Calculations on Hf(CH3O)(MeCp)2N adsorbed on Hf/N-terminated HfN(100) with rev-vdW-DF2 yield a d_C–O of the adsorbed species of 1.43 angstrom and a d_Hf–N of the adsorbed species of 1.92 angstrom.